Calculated properties

Crystal	Space group	Functional	Remark	Formation energy from the elements [eV/atom]
Li₄BaSb₂	R3̄m, No. 166	PBEsol	-	-0.79
CdCoLa₂Mg	P4/mmm, No. 123	r²SCAN	-	-0.15
BiNiZr₂P	P6₃/mmc, No. 194	BLYP	doubtful: it includes the strain energy of another functional's geometry	-0.63
BiLi₂LaS₄	P2/m, No. 10	r²SCAN	-	-1.48
Ag₂SbGaSe₄	Ama2, No. 40	WC	doubtful: it includes the strain energy of another functional's geometry	-0.11
SnBa₆O₈	Fm3̄m, No. 225	LDA	-	-2.80
ordered Mg₀.₅Zn₀.₅LaIn	Cmme, No. 67	r²SCAN+SOC	-	-0.43
W5Co	Cmmm	HSE06	-	0.10